Relaxed structures from a DFT study of V on Ir's site at the 1/2⟨110⟩ 60° dislocation in Ir (Fm-3m)

They can include metastable forms and reference structures, such as a clean host or a free molecule. Learned potentials proposed many of the starting structures, and made any amorphous part.

The defect in the dipole's cell (Ir629V), relaxed in PBEsol with the first 423 atoms held:
630
Lattice="41.2196 0 -0.6772 1.2199 26.5685 0.7014 0 0 8.1259" pbc="T T T"
Ir 29.19 1.041 -0.292
Ir 24.336 1.26 -0.314
Ir 35.643 3.057 -0.193
Ir 30.854 3.17 -0.224
Ir 26.027 3.374 -0.24
Ir 32.51 5.323 -0.163
Ir 27.737 5.492 -0.171
Ir 22.82 5.698 -0.175
Ir 40.429 3.069 -0.131
Ir 37.247 5.254 -0.142
Ir 34.148 7.5 -0.118
Ir 38.822 7.468 -0.115
Ir 29.502 7.641 -0.119
Ir 24.94 7.872 -0.109
Ir 20.484 8.04 -0.073
Ir 31.114 9.81 -0.072
Ir 26.536 10.019 -0.053
Ir 16.011 7.983 0.024
Ir 21.998 10.23 -0.01
Ir 28.119 12.183 -0.007
Ir 23.564 12.403 0.025
Ir 17.475 10.246 0.074
Ir 19.005 12.484 0.07
Ir 25.146 14.57 0.064
Ir 15.953 14.682 0.139
Ir 20.551 14.695 0.09
Ir 26.728 16.74 0.107
Ir 22.118 16.889 0.12
Ir 12.946 10.178 0.213
Ir 14.444 12.432 0.158
Ir 11.351 14.57 0.23
Ir 28.342 18.902 0.157
Ir 23.715 19.074 0.159
Ir 25.382 21.24 0.206
Ir 11.497 7.925 0.259
Ir 9.859 12.287 0.304
Ir 27.056 23.379 0.269
Ir 28.732 25.497 0.338
Ir 23.893 25.694 0.313
Ir 8.376 9.992 0.387
Ir 2.274 7.549 0.544
Ir 6.922 7.704 0.468
Ir 3.997 3.19 0.607
Ir 0.762 5.301 0.563
Ir 5.506 5.436 0.586
Ir 7.292 1.122 0.678
Ir 8.803 3.365 0.669
Ir 10.305 5.602 0.677
Ir 12.145 1.304 0.775
Ir 17.028 1.386 0.948
Ir 13.699 3.519 0.879
Ir 21.9 1.357 1.022
Ir 18.641 3.585 1.041
Ir 31.609 0.943 1.074
Ir 26.766 1.15 1.052
Ir 33.252 3.097 1.143
Ir 28.447 3.265 1.122
Ir 23.597 3.489 1.104
Ir 15.245 5.711 1.092
Ir 38.034 3.048 1.187
Ir 34.88 5.274 1.2
Ir 39.614 5.263 1.228
Ir 30.131 5.398 1.186
Ir 25.317 5.599 1.183
Ir 20.22 5.746 1.175
Ir 36.484 7.469 1.239
Ir 41.159 7.496 1.235
Ir 31.819 7.558 1.235
Ir 27.206 7.746 1.238
Ir 18.258 8.008 1.315
Ir 22.705 7.995 1.259
Ir 33.421 9.737 1.276
Ir 28.818 9.905 1.289
Ir 24.265 10.141 1.319
Ir 30.401 12.073 1.334
Ir 19.733 10.259 1.379
Ir 25.842 12.299 1.363
Ir 21.284 12.469 1.398
Ir 27.432 14.466 1.405
Ir 22.851 14.649 1.43
Ir 6.988 25.452 1.382
Ir 13.752 7.978 1.495
Ir 15.216 10.219 1.49
Ir 16.726 12.467 1.462
Ir 13.652 14.636 1.533
Ir 18.251 14.704 1.465
Ir 24.428 16.827 1.468
Ir 15.171 16.891 1.512
Ir 19.802 16.921 1.481
Ir 12.038 19.034 1.535
Ir 26.037 19 1.513
Ir 16.707 19.131 1.51
Ir 21.382 19.122 1.511
Ir 13.537 21.285 1.504
Ir 18.272 21.353 1.531
Ir 10.291 23.387 1.456
Ir 15.081 23.522 1.514
Ir 11.82 25.629 1.454
Ir 12.154 12.372 1.579
Ir 9.054 14.484 1.645
Ir 10.546 16.768 1.584
Ir 27.77 21.151 1.564
Ir 23.007 21.306 1.554
Ir 29.471 23.274 1.63
Ir 24.653 23.467 1.613
Ir 19.867 23.557 1.579
Ir 16.652 25.742 1.564
Ir 21.483 25.749 1.647
Ir 9.222 7.81 1.74
Ir 10.664 10.097 1.656
Ir 7.565 12.187 1.735
Ir 26.309 25.604 1.682
Ir 6.079 9.893 1.807
Ir 1.602 3.119 1.934
Ir 3.131 5.362 1.928
Ir 4.603 7.618 1.871
Ir 4.875 1.031 1.997
Ir 6.399 3.274 1.99
Ir 7.892 5.521 1.958
Ir 9.719 1.218 2.072
Ir 11.224 3.461 2.081
Ir 14.583 1.353 2.225
Ir 19.468 1.397 2.347
Ir 16.165 3.555 2.34
Ir 12.782 5.647 2.277
Ir 29.19 1.041 2.416
Ir 24.336 1.26 2.395
Ir 21.138 3.581 2.435
Ir 35.643 3.057 2.515
Ir 30.854 3.17 2.485
Ir 26.027 3.374 2.469
Ir 32.51 5.323 2.546
Ir 27.737 5.492 2.538
Ir 17.706 5.741 2.507
Ir 22.82 5.698 2.534
Ir 40.429 3.069 2.577
Ir 37.247 5.254 2.567
Ir 34.148 7.5 2.59
Ir 38.822 7.468 2.594
Ir 29.502 7.641 2.589
Ir 24.94 7.872 2.6
Ir 20.484 8.04 2.636
Ir 31.114 9.81 2.636
Ir 16.011 7.983 2.732
Ir 26.536 10.019 2.656
Ir 21.998 10.23 2.698
Ir 28.119 12.183 2.702
Ir 23.564 12.403 2.733
Ir 17.475 10.246 2.783
Ir 19.005 12.484 2.778
Ir 25.146 14.57 2.772
Ir 15.953 14.682 2.848
Ir 20.551 14.695 2.799
Ir 26.728 16.74 2.816
Ir 17.486 16.921 2.847
Ir 22.118 16.889 2.828
Ir 11.166 21.22 2.848
Ir 12.688 23.464 2.837
Ir 9.407 25.544 2.772
Ir 12.946 10.178 2.922
Ir 14.444 12.432 2.867
Ir 11.351 14.57 2.938
Ir 12.857 16.839 2.896
Ir 28.342 18.902 2.866
Ir 9.711 18.96 2.923
Ir 14.371 19.093 2.871
Ir 19.045 19.142 2.863
Ir 23.715 19.074 2.867
Ir 25.382 21.24 2.915
Ir 15.905 21.333 2.87
Ir 20.639 21.343 2.898
Ir 17.475 23.554 2.904
Ir 14.233 25.7 2.857
Ir 11.497 7.925 2.968
Ir 9.859 12.287 3.013
Ir 27.056 23.379 2.977
Ir 22.258 23.529 2.953
Ir 28.732 25.497 3.046
Ir 23.893 25.694 3.022
Ir 19.07 25.762 2.969
Ir 8.376 9.992 3.096
Ir 6.922 7.704 3.177
Ir 3.997 3.19 3.316
Ir 0.762 5.301 3.272
Ir 5.506 5.436 3.295
Ir 2.274 7.549 3.253
Ir 7.292 1.122 3.386
Ir 8.803 3.365 3.377
Ir 10.305 5.602 3.386
Ir 12.145 1.304 3.484
Ir 13.699 3.519 3.587
Ir 17.028 1.386 3.657
Ir 21.9 1.357 3.731
Ir 18.641 3.585 3.749
Ir 31.609 0.943 3.783
Ir 26.766 1.15 3.761
Ir 28.447 3.265 3.831
Ir 23.597 3.489 3.813
Ir 15.245 5.711 3.801
Ir 38.034 3.048 3.895
Ir 33.252 3.097 3.852
Ir 34.88 5.274 3.908
Ir 39.614 5.263 3.937
Ir 30.131 5.398 3.894
Ir 25.317 5.599 3.892
Ir 20.22 5.746 3.883
Ir 36.484 7.469 3.947
Ir 41.159 7.496 3.944
Ir 31.819 7.558 3.943
Ir 27.206 7.746 3.947
Ir 18.258 8.008 4.023
Ir 22.705 7.995 3.968
Ir 33.421 9.737 3.985
Ir 28.818 9.905 3.998
Ir 24.265 10.141 4.028
Ir 30.401 12.073 4.043
Ir 19.733 10.259 4.088
Ir 25.842 12.299 4.071
Ir 21.284 12.469 4.106
Ir 27.432 14.466 4.114
Ir 22.851 14.649 4.139
Ir 6.988 25.452 4.091
Ir 13.752 7.978 4.203
Ir 15.216 10.219 4.199
Ir 16.726 12.467 4.17
Ir 13.652 14.636 4.241
Ir 18.251 14.704 4.174
Ir 24.428 16.827 4.177
Ir 15.171 16.891 4.221
Ir 19.802 16.921 4.19
Ir 12.038 19.034 4.244
Ir 26.037 19 4.222
Ir 16.707 19.132 4.218
Ir 21.382 19.122 4.219
Ir 13.537 21.285 4.213
Ir 18.272 21.353 4.239
Ir 10.291 23.387 4.164
Ir 15.081 23.522 4.222
Ir 11.82 25.629 4.163
Ir 12.154 12.372 4.288
Ir 10.546 16.768 4.292
Ir 27.77 21.151 4.273
Ir 23.007 21.306 4.263
Ir 29.471 23.274 4.339
Ir 24.653 23.467 4.322
Ir 19.867 23.557 4.287
Ir 16.652 25.742 4.273
Ir 9.222 7.81 4.449
Ir 10.664 10.097 4.365
Ir 7.565 12.187 4.444
Ir 9.054 14.484 4.353
Ir 26.309 25.604 4.39
Ir 21.483 25.749 4.355
Ir 6.079 9.893 4.516
Ir 1.602 3.119 4.642
Ir 3.131 5.362 4.637
Ir 4.603 7.618 4.579
Ir 4.875 1.031 4.705
Ir 6.399 3.274 4.699
Ir 7.892 5.521 4.667
Ir 9.719 1.218 4.78
Ir 11.224 3.461 4.79
Ir 14.583 1.353 4.933
Ir 16.165 3.555 5.048
Ir 12.782 5.647 4.985
Ir 29.19 1.041 5.125
Ir 24.336 1.26 5.103
Ir 19.468 1.397 5.056
Ir 21.138 3.581 5.144
Ir 35.643 3.057 5.224
Ir 30.854 3.17 5.194
Ir 26.027 3.374 5.178
Ir 27.737 5.492 5.246
Ir 17.706 5.741 5.216
Ir 22.82 5.698 5.243
Ir 40.429 3.069 5.286
Ir 32.51 5.323 5.254
Ir 37.247 5.254 5.275
Ir 34.148 7.5 5.299
Ir 38.822 7.468 5.302
Ir 29.502 7.641 5.298
Ir 24.94 7.872 5.308
Ir 20.484 8.04 5.344
Ir 31.114 9.81 5.345
Ir 16.011 7.983 5.441
Ir 26.536 10.019 5.365
Ir 21.998 10.23 5.407
Ir 28.119 12.183 5.411
Ir 23.564 12.403 5.442
Ir 17.475 10.246 5.492
Ir 19.005 12.484 5.487
Ir 25.146 14.57 5.481
Ir 20.551 14.695 5.508
Ir 26.728 16.74 5.525
Ir 22.118 16.889 5.537
Ir 12.688 23.464 5.546
Ir 9.407 25.544 5.481
Ir 12.946 10.178 5.63
Ir 14.444 12.432 5.576
Ir 11.351 14.57 5.647
Ir 15.953 14.682 5.556
Ir 12.857 16.839 5.605
Ir 17.486 16.921 5.556
Ir 28.342 18.902 5.574
Ir 9.711 18.96 5.631
Ir 14.371 19.093 5.58
Ir 19.045 19.142 5.572
Ir 23.715 19.074 5.576
Ir 11.166 21.22 5.557
Ir 25.382 21.24 5.623
Ir 15.905 21.333 5.579
Ir 20.639 21.343 5.607
Ir 17.475 23.554 5.613
Ir 14.233 25.7 5.565
Ir 11.497 7.925 5.676
Ir 9.859 12.287 5.722
Ir 27.056 23.379 5.686
Ir 22.258 23.529 5.662
Ir 23.893 25.694 5.73
Ir 19.07 25.762 5.678
Ir 8.376 9.992 5.804
Ir 28.732 25.497 5.755
Ir 6.922 7.704 5.885
Ir 3.997 3.19 6.024
Ir 0.762 5.301 5.981
Ir 5.506 5.436 6.003
Ir 2.274 7.549 5.961
Ir 7.292 1.122 6.095
Ir 8.803 3.365 6.086
Ir 10.305 5.602 6.094
Ir 12.145 1.304 6.192
Ir 13.699 3.519 6.296
Ir 17.028 1.386 6.366
Ir 21.9 1.357 6.439
Ir 31.609 0.943 6.492
Ir 26.766 1.15 6.47
Ir 28.447 3.265 6.539
Ir 23.597 3.489 6.521
Ir 18.641 3.585 6.458
Ir 15.245 5.711 6.509
Ir 38.034 3.048 6.604
Ir 33.252 3.097 6.561
Ir 34.88 5.274 6.617
Ir 39.614 5.263 6.645
Ir 30.131 5.398 6.603
Ir 25.317 5.599 6.6
Ir 20.22 5.746 6.592
Ir 36.484 7.469 6.656
Ir 41.159 7.496 6.652
Ir 31.819 7.558 6.652
Ir 27.206 7.746 6.655
Ir 18.258 8.008 6.732
Ir 22.705 7.995 6.677
Ir 33.421 9.737 6.694
Ir 28.818 9.905 6.707
Ir 24.265 10.141 6.737
Ir 19.733 10.259 6.796
Ir 30.401 12.073 6.752
Ir 25.842 12.299 6.78
Ir 21.284 12.469 6.815
Ir 27.432 14.466 6.823
Ir 22.851 14.649 6.848
Ir 6.988 25.452 6.799
Ir 13.752 7.978 6.912
Ir 15.216 10.219 6.908
Ir 16.726 12.467 6.879
Ir 18.251 14.704 6.882
Ir 24.428 16.827 6.886
Ir 15.171 16.891 6.929
Ir 19.802 16.921 6.899
Ir 26.037 19 6.931
Ir 16.707 19.132 6.927
Ir 21.382 19.122 6.928
Ir 13.537 21.285 6.922
Ir 18.272 21.353 6.948
Ir 10.291 23.387 6.873
Ir 15.081 23.522 6.931
Ir 11.82 25.629 6.871
Ir 12.154 12.372 6.997
Ir 13.652 14.636 6.95
Ir 10.546 16.768 7.001
Ir 12.038 19.034 6.952
Ir 27.77 21.151 6.981
Ir 23.007 21.306 6.971
Ir 29.471 23.274 7.048
Ir 24.653 23.467 7.03
Ir 19.867 23.557 6.996
Ir 16.652 25.742 6.982
Ir 10.664 10.097 7.074
Ir 9.054 14.484 7.062
Ir 26.309 25.604 7.099
Ir 21.483 25.749 7.064
Ir 9.222 7.81 7.158
Ir 6.079 9.893 7.224
Ir 7.565 12.187 7.153
Ir 3.131 5.362 7.346
Ir 4.603 7.618 7.288
Ir 4.875 1.031 7.414
Ir 1.602 3.119 7.351
Ir 6.399 3.274 7.407
Ir 7.892 5.521 7.376
Ir 9.719 1.218 7.489
Ir 11.224 3.461 7.498
Ir 14.583 1.353 7.642
Ir 12.782 5.647 7.694
Ir 19.468 1.397 7.765
Ir 16.165 3.555 7.757
Ir 21.138 3.581 7.852
Ir 17.706 5.741 7.925
Ir 9.407 25.544 8.19
Ir 12.857 16.839 8.313
Ir 17.486 16.921 8.265
Ir 9.711 18.96 8.34
Ir 14.371 19.093 8.289
Ir 19.045 19.142 8.28
Ir 11.166 21.22 8.266
Ir 15.905 21.333 8.287
Ir 20.639 21.343 8.316
Ir 12.688 23.464 8.254
Ir 17.475 23.554 8.321
Ir 14.233 25.7 8.274
Ir 22.258 23.529 8.371
Ir 19.07 25.762 8.387
Ir 34.02 0.872 -0.262
Ir 38.848 0.855 -0.195
Ir 35.735 9.695 -0.084
Ir 40.366 9.703 -0.109
Ir 37.294 11.905 -0.063
Ir 38.828 14.145 -0.05
Ir 40.331 16.424 -0.051
Ir 32.693 11.983 -0.031
Ir 34.266 14.159 0.004
Ir 29.71 14.351 0.037
Ir 35.826 16.359 0.036
Ir 41.789 18.64 -0.019
Ir 31.29 16.51 0.083
Ir 37.335 18.579 0.124
Ir 32.865 18.651 0.144
Ir 40.235 20.84 0.248
Ir 35.229 20.877 0.219
Ir 30.177 21.048 0.211
Ir 36.844 23.015 0.336
Ir 31.898 23.158 0.285
Ir 5.269 12.091 0.448
Ir 6.76 14.385 0.361
Ir 3.661 16.479 0.447
Ir 41.769 23.069 0.449
Ir 38.463 25.212 0.423
Ir 33.595 25.28 0.364
Ir 3.772 9.812 0.504
Ir 2.168 14.217 0.52
Ir 2.46 0.946 0.602
Ir 0.67 11.954 0.557
Ir 36.432 0.846 1.117
Ir 38.051 9.684 1.26
Ir 34.994 11.928 1.31
Ir 39.59 11.922 1.268
Ir 36.541 14.114 1.337
Ir 41.103 14.172 1.256
Ir 38.095 16.373 1.346
Ir 3.981 20.983 1.348
Ir 2.131 25.273 1.27
Ir 31.987 14.239 1.376
Ir 33.56 16.405 1.416
V 39.538 18.677 1.419
Ir 5.483 23.21 1.39
Ir 29.015 16.633 1.452
Ir 35.089 18.579 1.48
Ir 30.621 18.785 1.507
Ir 8.788 21.141 1.482
Ir 7.398 18.868 1.627
Ir 37.774 20.831 1.577
Ir 32.64 20.94 1.567
Ir 5.949 16.577 1.711
Ir 39.315 23.031 1.731
Ir 34.345 23.051 1.657
Ir 36.027 25.217 1.742
Ir 31.16 25.386 1.703
Ir 4.464 14.289 1.796
Ir 2.842 18.651 1.849
Ir 40.903 25.238 1.833
Ir 0.046 0.884 1.902
Ir 1.46 9.747 1.896
Ir 2.97 12.014 1.862
Ir 1.379 16.419 1.892
Ir 34.02 0.874 2.445
Ir 1.475 20.93 2.391
Ir 38.848 0.855 2.513
Ir 35.734 9.694 2.624
Ir 40.365 9.704 2.599
Ir 37.293 11.902 2.648
Ir 40.332 16.415 2.625
Ir 41.779 18.633 2.636
Ir 32.693 11.983 2.677
Ir 38.828 14.145 2.656
Ir 34.265 14.158 2.715
Ir 29.71 14.351 2.746
Ir 35.825 16.355 2.738
Ir 3.044 23.108 2.665
Ir 4.558 25.354 2.692
Ir 31.29 16.509 2.791
Ir 32.863 18.649 2.849
Ir 37.326 18.567 2.791
Ir 6.396 21.056 2.808
Ir 7.887 23.302 2.781
Ir 35.234 20.875 2.923
Ir 30.176 21.048 2.919
Ir 8.243 16.681 2.994
Ir 40.239 20.851 2.958
Ir 36.84 23.016 3.047
Ir 31.898 23.158 2.994
Ir 6.76 14.384 3.07
Ir 5.106 18.756 3.079
Ir 41.77 23.073 3.146
Ir 38.463 25.212 3.13
Ir 33.595 25.281 3.072
Ir 3.772 9.812 3.212
Ir 5.27 12.091 3.157
Ir 2.168 14.217 3.229
Ir 3.66 16.48 3.157
Ir 2.46 0.947 3.311
Ir 0.669 11.957 3.261
Ir 36.433 0.844 3.826
Ir 38.051 9.682 3.969
Ir 34.992 11.925 4.019
Ir 39.589 11.915 3.976
Ir 36.548 14.127 4.044
Ir 41.106 14.153 3.972
Ir 2.133 25.275 3.978
Ir 31.987 14.239 4.085
Ir 33.559 16.404 4.124
Ir 38.087 16.355 4.051
Ir 39.551 18.602 4.071
Ir 3.974 20.984 4.057
Ir 5.481 23.209 4.099
Ir 29.015 16.633 4.16
Ir 35.082 18.586 4.197
Ir 30.623 18.786 4.218
Ir 8.788 21.142 4.19
Ir 7.398 18.868 4.337
Ir 37.775 20.848 4.282
Ir 32.639 20.938 4.276
Ir 5.95 16.577 4.419
Ir 39.31 23.036 4.439
Ir 34.341 23.052 4.365
Ir 31.16 25.386 4.411
Ir 4.465 14.288 4.504
Ir 36.027 25.218 4.451
Ir 40.904 25.241 4.542
Ir 0.048 0.885 4.611
Ir 1.46 9.752 4.606
Ir 2.971 12.014 4.569
Ir 1.375 16.423 4.602
Ir 2.841 18.657 4.559
Ir 1.454 20.933 5.095
Ir 34.021 0.871 5.155
Ir 38.849 0.855 5.222
Ir 35.735 9.694 5.333
Ir 40.365 9.701 5.308
Ir 37.292 11.904 5.356
Ir 32.693 11.983 5.386
Ir 38.827 14.137 5.369
Ir 34.267 14.159 5.422
Ir 35.826 16.361 5.449
Ir 40.34 16.388 5.352
Ir 41.797 18.642 5.38
Ir 3.04 23.107 5.373
Ir 4.556 25.353 5.401
Ir 29.71 14.351 5.455
Ir 31.29 16.51 5.501
Ir 37.321 18.576 5.506
Ir 6.397 21.055 5.517
Ir 7.887 23.302 5.489
Ir 32.868 18.649 5.561
Ir 35.216 20.878 5.634
Ir 30.176 21.049 5.628
Ir 8.243 16.68 5.703
Ir 40.224 20.873 5.667
Ir 31.897 23.159 5.702
Ir 6.76 14.384 5.778
Ir 5.099 18.755 5.788
Ir 36.832 23.013 5.753
Ir 38.459 25.213 5.839
Ir 33.594 25.28 5.781
Ir 3.773 9.813 5.921
Ir 5.27 12.091 5.865
Ir 2.172 14.218 5.936
Ir 3.661 16.475 5.862
Ir 41.764 23.071 5.861
Ir 2.461 0.947 6.02
Ir 0.669 11.958 5.971
Ir 36.433 0.845 6.535
Ir 38.05 9.682 6.678
Ir 34.993 11.926 6.727
Ir 39.59 11.915 6.686
Ir 41.108 14.153 6.67
Ir 2.128 25.272 6.687
Ir 36.548 14.131 6.756
Ir 31.987 14.239 6.793
Ir 33.559 16.403 6.834
Ir 38.089 16.367 6.765
Ir 3.98 20.985 6.767
Ir 5.483 23.21 6.808
Ir 29.015 16.632 6.869
Ir 35.089 18.581 6.893
Ir 39.536 18.646 6.865
Ir 30.622 18.785 6.923
Ir 8.79 21.141 6.899
Ir 7.395 18.869 7.041
Ir 37.761 20.849 6.995
Ir 32.639 20.939 6.985
Ir 5.949 16.578 7.128
Ir 34.34 23.052 7.075
Ir 31.16 25.386 7.12
Ir 4.465 14.288 7.214
Ir 39.305 23.038 7.153
Ir 36.026 25.217 7.159
Ir 0.047 0.884 7.319
Ir 1.46 9.752 7.312
Ir 2.971 12.014 7.279
Ir 1.378 16.421 7.309
Ir 2.854 18.65 7.257
Ir 40.903 25.238 7.251
Ir 1.46 20.924 7.8
Ir 3.038 23.104 8.08
Ir 4.556 25.352 8.11
Ir 6.397 21.056 8.225
Ir 7.888 23.302 8.198
Ir 8.242 16.681 8.411
Ir 5.107 18.754 8.5
